Simulation summary

DFT-r2SCAN run on Cs₂AgIrCl₆ in Fm-3m, no. 225, (1 1 0)-oriented surface, 7.1 Å slab finished: electron affinity = 4.64 eV
DFT-HSE06 run on ordered InP₀.₇₅As₀.₂₅, (11-20)-oriented film, thickness ≈ 10 Å, indexed as {110} in the underlying cubic cell finished: electron affinity = 3.92 eV
mBEEF run on wolframite-type scandium niobate, (0 1 0)-oriented surface, 11.3 Å slab finished: electron affinity = 3.37 eV
N12 run on SrAg₂Te₂ in P-3m1, no. 164, (10-11)-oriented surface, 3.5 Å slab finished: electron affinity = 3.01 eV